α-cristobalite SiO2(101) with 4.9 Q³ silanols/nm², N atom (in C10H26MoN3O; bonded to C and Mo) of the adsorbed product of the step O-Mo(NtBu)2(NMe2)* + H2O → O-Mo(NtBu)(NHtBu)(NMe2)(OH)* (earlier: Mo(NtBu)2(NMe2)2 binds at O-H and loses NMe2 as HNMe2), coverage 0.61 per nm² / r2SCAN ΔSCF on r2SCAN+rVV10 geometries (remark: its lab check passed, but had no case like this; the product may have lower forms) / core-level N 1s binding energy (from the vacuum level of the adsorbate-free surface, calibrated to one measured line) 403.75 eV